First-principles data

r²SCAN gives an Er dopant on a Ga site (ErGa) in gallium phosphide a Bader charge of the Er atom in charge state 0 of 1.72 e.